Simulation summary

Within PBEsol on HSE06 geometries, an O–Cl defect pair (O_i–Cl_C) in 4H-SiC (P6_3mc, no. 186) (4H polytype, charge 0, spin 1/2, on the quasi-cubic site of C, about Cs symmetry, nucleus: Si with 3 C at 1.85 Å, 1 Cl at 2.21 Å and 2 Si at 2.59 Å, with the most spin) is found to have a net spin on the atom (in its Voronoi cell) of 0.274 electrons.

Pb on the Si site (Pb_Si) in alpha-quartz SiO2 (P3_221, no. 154) (charge +1, spin 1/2, about C1 symmetry, nucleus: Si with 4 O at 1.58 to 1.70 Å, 1.7 Å from the atom with the most spin) was studied in DD-PBE0 on HSE06 geometries (remark: HSE06, which gave the structure, may spread the hole too far), where its net spin on the atom (in its Voronoi cell) equals -0.013 electrons.

Within HSE06, Mg on Si's site in β-Si3N4 (P63/m) (charge -1, spin 1/2, about Cs symmetry, nucleus: Si with 4 N at 1.72 to 1.74 Å, 1.74 Å from the atom with the most spin, mean of 2 alike) is found to have a net spin on the atom (in its Voronoi cell) of 0.004 electrons, a net s spin on the atom (in its PAW sphere) of -0.003 electrons, a net p spin on the atom (in its PAW sphere) of -0.006 electrons and a net d spin on the atom (in its PAW sphere) of 0.007 electrons.

Mg on Hf's site next to N on O's site in monoclinic HfO2 (P21/c) (charge +2, spin 1/2, on the O site with 3 Hf at a mean 2.08 Å, about C1 symmetry, nucleus: Hf with 6 O at 2.00 to 2.26 Å and 1 N at 2.61 Å, 2.61 Å from the atom with the most spin) was studied in r2SCAN on HSE06 geometries, where its net spin on the atom (in its Voronoi cell) equals 0.023 electrons.

Within DD-PBE0 on HSE06 geometries, Se on Si's site next to a vacancy of Si in diamond cubic Si (Fd-3m) (charge -1, spin 1/2, about Cs symmetry, nucleus: Si with 4 Si at 2.36 to 2.40 Å, 4.12 Å from the atom with the most spin, mean of 2 alike) (remark: sensitive to the k-mesh) is found to have a net spin on the atom (in its Voronoi cell) of 0.033 electrons.